Simulation summary

| Formula | System | Functional | Remark | Energy of the proposed path's top above the separately adsorbed products [eV] | Energy of the proposed path's top relative to the gas-phase reactant [eV] |
|---|---|---|---|---|---|
| the reaction O3* → O2* + O* on Ir(211) precovered with 1.8 CH2CHCH2 per nm² | 1.09 nm² cell | r2SCAN+rVV10//rev-vdW-DF2 | the same calculation in rev-vdW-DF2 missed its lab check on clean surfaces' barriers; no saddle, as the path falls straight to the products | 2.96 | -3.94 |